Simulation summary

MoTi2Si (P4/mmm)
functional: r2SCAN
single-crystal elastic constant C11: 289 GPa
single-crystal elastic constant C12: 103 GPa
single-crystal elastic constant C13: 136 GPa
single-crystal elastic constant C33: 259 GPa
single-crystal elastic constant C44: 132 GPa
single-crystal elastic constant C66: 65.7 GPa

VNiZn (Pmmn)
functional: r2SCAN
single-crystal elastic constant C44: 95.6 GPa
single-crystal elastic constant C55: 79.3 GPa
single-crystal elastic constant C66: 91.5 GPa